r2SCAN shifted to the HSE06 gap gives monoclinic Ra(OH)2·H2O (space group P21/m) a direct absorption edge (α = 1 μm⁻¹) of 5.69 eV, a computed onset–gap separation (E_onset − E_gap) of 0.05 eV, a direct absorption edge (α = 10 μm⁻¹) of 6.79 eV, a direct optical absorption coefficient α at λ = 589 nm of 0.00 per μm and an ideal solar conversion efficiency of a 0.5 micron thick PV cell without phonon-assisted absorption of 0.0 %.
r2SCAN+rVV10 shifted to the HSE06 gap predicts that monoclinic AcCeN2I (space group P21/m) has a direct absorption edge (α = 1 μm⁻¹) of 2.82 eV, a computed onset–gap separation (E_onset − E_gap) of 0.22 eV, a direct absorption edge (α = 10 μm⁻¹) of 3.01 eV, a direct optical absorption coefficient α at λ = 589 nm of 0.00 per μm and an ideal solar conversion efficiency of a 0.5 micron thick PV cell without phonon-assisted absorption of 6.5 %.
r2SCAN shifted to the HSE06 gap gives NaAlSeS (space group Cc) a direct absorption edge (α = 1 μm⁻¹) of 4.28 eV, a computed onset–gap separation (E_onset − E_gap) of 0.15 eV, a direct absorption edge (α = 10 μm⁻¹) of 5.11 eV, a direct optical absorption coefficient α at λ = 589 nm of 0.00 per μm and an ideal solar conversion efficiency of a 0.5 micron thick PV cell without phonon-assisted absorption of 0.0 %.
r2SCAN shifted to the HSE06 gap gives Ra2Fe2OSe2F2 (space group I4/mmm) a direct absorption edge (α = 1 μm⁻¹) of 3.30 eV, a computed onset–gap separation (E_onset − E_gap) of 0.18 eV, a direct absorption edge (α = 10 μm⁻¹) of 3.88 eV, a direct optical absorption coefficient α at λ = 589 nm of 0.00 per μm and an ideal solar conversion efficiency of a 0.5 micron thick PV cell without phonon-assisted absorption of 1.8 %.
r2SCAN+rVV10 shifted to the HSE06 gap predicts that orthorhombic MgAgNaBr4 (space group Imma) has a direct absorption edge (α = 1 μm⁻¹) of 4.02 eV, a computed onset–gap separation (E_onset − E_gap) of 0.12 eV, a direct absorption edge (α = 10 μm⁻¹) of 5.25 eV, a direct optical absorption coefficient α at λ = 589 nm of 0.00 per μm and an ideal solar conversion efficiency of a 0.5 micron thick PV cell without phonon-assisted absorption of 0.0 %.
r2SCAN+rVV10 shifted to the HSE06 gap predicts that triclinic C11H12O6 (space group P-1) has a direct absorption edge (α = 1 μm⁻¹) of 4.08 eV, a computed onset–gap separation (E_onset − E_gap) of 0.05 eV, a direct absorption edge (α = 10 μm⁻¹) of 4.10 eV, a direct optical absorption coefficient α at λ = 589 nm of 0.00 per μm and an ideal solar conversion efficiency of a 0.5 micron thick PV cell without phonon-assisted absorption of 0.0 %.
r2SCAN shifted to the HSE06 gap predicts that Cs2Pu3O8(SeO3)2 (space group P-1) has a direct absorption edge (α = 1 μm⁻¹) of 2.87 eV, a computed onset–gap separation (E_onset − E_gap) of 0.13 eV, a direct absorption edge (α = 10 μm⁻¹) of 3.00 eV, a direct optical absorption coefficient α at λ = 589 nm of 0.00 per μm and an ideal solar conversion efficiency of a 0.5 micron thick PV cell without phonon-assisted absorption of 5.8 %.
r2SCAN+rVV10 shifted to the HSE06 gap gives Cu5(NH3)4(CN)6 (space group P21/c) a direct absorption edge (α = 1 μm⁻¹) of 3.42 eV, a computed onset–gap separation (E_onset − E_gap) of 0.40 eV, a direct absorption edge (α = 10 μm⁻¹) of 4.99 eV, a direct optical absorption coefficient α at λ = 589 nm of 0.00 per μm and an ideal solar conversion efficiency of a 0.5 micron thick PV cell without phonon-assisted absorption of 1.8 %.
r2SCAN shifted to the HSE06 gap predicts that tetragonal Sn2NaF5 (space group P42/nbc) has a direct absorption edge (α = 1 μm⁻¹) of 4.80 eV, a computed onset–gap separation (E_onset − E_gap) of 0.33 eV, a direct absorption edge (α = 10 μm⁻¹) of 5.06 eV, a direct optical absorption coefficient α at λ = 589 nm of 0.00 per μm and an ideal solar conversion efficiency of a 0.5 micron thick PV cell without phonon-assisted absorption of 0.0 %.
r2SCAN+rVV10 shifted to the HSE06 gap gives orthorhombic (NH4)2Cd3(SO4)3(OH)2·2H2O (space group Cmc21) a direct absorption edge (α = 1 μm⁻¹) of 5.79 eV, a computed onset–gap separation (E_onset − E_gap) of 0.36 eV, a direct absorption edge (α = 10 μm⁻¹) of 7.56 eV, a direct optical absorption coefficient α at λ = 589 nm of 0.00 per μm and an ideal solar conversion efficiency of a 0.5 micron thick PV cell without phonon-assisted absorption of 0.0 %.
r2SCAN shifted to the HSE06 gap predicts that monoclinic KGeH3 (space group P21/m) has a direct absorption edge (α = 1 μm⁻¹) of 3.27 eV, a computed onset–gap separation (E_onset − E_gap) of 0.16 eV, a direct absorption edge (α = 10 μm⁻¹) of 3.43 eV, a direct optical absorption coefficient α at λ = 589 nm of 0.00 per μm and an ideal solar conversion efficiency of a 0.5 micron thick PV cell without phonon-assisted absorption of 2.3 %.
r2SCAN+rVV10 shifted to the HSE06 gap predicts that triclinic GdKCl4 (space group P-1) has a direct absorption edge (α = 1 μm⁻¹) of 5.93 eV, a computed onset–gap separation (E_onset − E_gap) of 0.08 eV, a direct absorption edge (α = 10 μm⁻¹) of 6.24 eV, a direct optical absorption coefficient α at λ = 589 nm of 0.00 per μm and an ideal solar conversion efficiency of a 0.5 micron thick PV cell without phonon-assisted absorption of 0.0 %.
r2SCAN+rVV10 shifted to the HSE06 gap predicts that Na2SrThBr8 (space group P2/m) has a direct absorption edge (α = 1 μm⁻¹) of 4.69 eV, a computed onset–gap separation (E_onset − E_gap) of 0.29 eV, a direct absorption edge (α = 10 μm⁻¹) of 5.43 eV, a direct optical absorption coefficient α at λ = 589 nm of 0.00 per μm and an ideal solar conversion efficiency of a 0.5 micron thick PV cell without phonon-assisted absorption of 0.0 %.
r2SCAN shifted to the HSE06 gap gives monoclinic CaTlO2Cl (space group P21/m) a direct absorption edge (α = 1 μm⁻¹) of 3.61 eV, a computed onset–gap separation (E_onset − E_gap) of 0.46 eV, a direct absorption edge (α = 10 μm⁻¹) of 4.01 eV, a direct optical absorption coefficient α at λ = 589 nm of 0.00 per μm and an ideal solar conversion efficiency of a 0.5 micron thick PV cell without phonon-assisted absorption of 0.7 %.
r2SCAN shifted to the HSE06 gap with spin–orbit coupling gives monoclinic U2Rb2O7 (space group P21/c) a direct absorption edge (α = 1 μm⁻¹) of 3.47 eV, a computed onset–gap separation (E_onset − E_gap) of 0.34 eV, a direct absorption edge (α = 10 μm⁻¹) of 4.07 eV, a direct optical absorption coefficient α at λ = 589 nm of 0.00 per μm and an ideal solar conversion efficiency of a 0.5 micron thick PV cell without phonon-assisted absorption of 1.6 %.
r2SCAN+rVV10 shifted to the HSE06 gap gives trigonal Al2Mg2Te2S3 (space group P-3m1) a direct absorption edge (α = 1 μm⁻¹) of 3.67 eV, a computed onset–gap separation (E_onset − E_gap) of 0.70 eV, a direct absorption edge (α = 10 μm⁻¹) of 4.14 eV, a direct optical absorption coefficient α at λ = 589 nm of 0.00 per μm and an ideal solar conversion efficiency of a 0.5 micron thick PV cell without phonon-assisted absorption of 0.5 %.